[r2SCAN] In-Zn-O in the amorphous phase (In:Zn at. ratio 1:5), O atom (bonded to 1 In and 3 Zn; 3.83 Å from the defect) at an O vacancy (charge 0; the missing O was bonded to 2 In and 2 Zn; nearest metals In at 1.5 Å, Zn at 2.0 Å, In at 2.5 Å, Zn at 2.5 Å and Zn at 3.3 Å) (remark: not checked against measurements; a learned potential made the glass; includes a lasting rearrangement of the glass; with the core hole its sign may differ): initial-state O 1s binding-energy shift (relative to its element's mean in the defect-free film) = 0.10 eV, initial-state O 1s binding-energy shift (relative to the same atom without the defect) = -0.26 eV